Simulation summary

According to DFT (PBEsol), CoMo2Ti in Imm2 (udud magnetic order) has an avg. NN distance rNN of 2.584 Å.

At the DFT (r2SCAN) level, Li3CuF6 in R3 (on the lattice of Li3AgF6) shows an avg. NN distance rNN of 1.937 Å and a mean distance d_avg of the 6 nearest atoms from the Cu site of 1.914 Å.

According to DFT (r2SCAN), Zn2Cs2SbP in P-6m2 (constrained to the Cs2Zn2AsP lattice) has an avg. NN distance rNN of 2.844 Å and a mean distance d_avg of the 3 nearest atoms from the Sb site of 2.410 Å.

At the DFT (r2SCAN) level, NiCo2Fe3Mn6 in Cm ((001) biaxial strain, ε∥ = +1.5%, ε⊥ = 0) shows an avg. NN distance rNN of 2.399 Å, a shortest center-to-vertex distance in the Ni coordination polyhedron of 2.433 Å and a d_max from Ni to its first coordination shell of 2.491 Å.

At the DFT (r2SCAN) level, ScYSe in P4/nmm ((001) biaxial strain, ε∥ = +1.6%, ε⊥ = 0) shows an avg. NN distance rNN of 2.946 Å, a shortest center-to-vertex distance in the Sc coordination polyhedron of 2.904 Å and a d_max from Sc to its first coordination shell of 2.910 Å.

According to DFT (r2SCAN), AgZrGe2 in P4/nmm (constrained to the ZrCuGe2 lattice) has an avg. NN distance rNN of 2.696 Å and a mean distance d_avg of the 8 nearest atoms from the Ag site of 2.680 Å.

According to DFT (r2SCAN), RuBaN3 in Cmcm (constrained to the CaRuN3 lattice) has an avg. NN distance rNN of 1.729 Å and a mean distance d_avg of the 2 nearest atoms from the Ba site of 2.532 Å.

According to DFT (r2SCAN), Au2In in Pnma (on the lattice of Pd2In) has an avg. NN distance rNN of 2.765 Å and a mean distance d_avg of the 12 nearest atoms from the Au site of 2.869 Å.

According to DFT (r2SCAN), Ru3Cr in Pm-3m (+2.4% [001] uniaxial strain, lateral dimensions fixed) has an avg. NN distance rNN of 2.648 Å, a shortest center-to-vertex distance in the Ru coordination polyhedron of 2.648 Å and a d_max from Ru to its first coordination shell of 2.680 Å.

According to r²SCAN+D3(BJ), HfTiV2Se2Te6 in P1 (on the lattice of HfTiZr2Se2Te6) has an avg. NN distance rNN of 2.670 Å and a mean distance d_avg of the 6 nearest atoms from the V site of 2.723 Å.

According to hybrid DFT (HSE06), Al3InPAs3 in Pmm2 (-2.4% [001] uniaxial strain, lateral dimensions fixed) has an avg. NN distance rNN of 2.437 Å, a shortest center-to-vertex distance in the In coordination polyhedron of 2.578 Å and a d_max from In to its first coordination shell of 2.580 Å.

According to DFT (r2SCAN), NiPtAl2 in P4/mmm (+3% shear strain between [100] and [001]) has an avg. NN distance rNN of 2.547 Å, a shortest center-to-vertex distance in the Ni coordination polyhedron of 2.547 Å and a d_max from Ni to its first coordination shell of 3.203 Å.